When a free-standing (100) film of 6 cation layers cut from antipolar orthorhombic (Pbca) Hf0.5Zr0.5O2 (indexed on a 10.0 × 5.2 × 5.1 Å cell, Hf and Zr in alternate planes, with 2 × (O added as a peroxide) on each face per 27 Å² cell) is calculated with r²SCAN+rVV10 (remark: not checked against measurements; the k-mesh can miss a band edge), the electron affinity (EA) based on the bulk conduction band edge, averaged over the top and bottom surfaces is 5.08 eV.
When a free-standing (010) film of 2 cation layers cut from polar orthorhombic (Pca21) HfO2 (polar axis c, with 2 × (O replaced by 2 F) on each face per 26 Å² cell) is calculated with HSE06 on r²SCAN+rVV10 geometries (remark: not checked against measurements; it may have no barrier to the lower form; only metastable; the k-mesh can miss a band edge), the electron affinity (EA) based on the bulk conduction band edge, averaged over the top and bottom surfaces is 4.76 eV.